First-principles data

With r²SCAN, we obtain for Hf4C (Pm-3m) a density of states within about 0.4 eV of the Fermi energy of 1.128 states/eV per atom.